Simulation summary

Formula & Space group & System & Functional & M$_{tot}$ per cell [μB] & Highest spin moment of any atom [μB] \\
\hline
UCu$_{2}$P$_{2}$O$_{10}$ & C2/m, #12 & Se atom occupying an O lattice site (SeO) (site 4 of 4), 1 out of 20 & DFT-PBEsol & 0.000 & 0.592 \\